Task: estimate the RPBE result for beryllium (space group P6₃/mmc, no. 194) (in tension along [10-10], other stresses relaxed) (remark: not checked against measurements).
Answer: engineering strain corresponding to the ideal tensile strength 20 %

Q: What does r2SCAN meta-GGA give for Cl substituting for O in α-aluminum oxide (space group R-3c, no. 167) (charge +1, C2 symmetry)?
A: The average distance between the defect Cl atom and 2 neighboring Al atoms is 2.125 Å and the total magnetic moment (spin contribution) is 0 Bohr magnetons.